Calculated properties

Task: estimate the r²SCAN+SOC result for tetragonal Ru$_{4}$CuAl$_{5}$ intermetallic in P4/m.
Answer: calculated band gap 0.00 eV